Simulation summary

## CoSe, 2D sheet, bilayer, 0° twist, Se at the hollow site
optB86b-vdW results
density of states within about 0.2 eV of the Fermi level: 0.932 states/eV per atom

## Ti2PSe2, sheet, two layers, turned 180°, Se over P
r2SCAN results
density of states within about 0.2 eV of the Fermi level: 0.387 states/eV per atom